First-principles data

DD-RSH-CAM gives a Sn dopant on a Se site (SnSe) in 2H-tungsten diselenide a distance between Sn and its nearest neighbor W in the +1 charge state of 2.97 Å, a Sn displacement from the ideal lattice site, charge state +1 of 0.65 Å, a distance between Sn and its nearest neighbor W in the 0 charge state of 2.91 Å, a Sn displacement from the ideal lattice site, charge state 0 of 0.52 Å, a distance between Sn and its nearest neighbor W in the -1 charge state of 2.84 Å and a Sn displacement from the ideal lattice site, charge state -1 of 0.44 Å.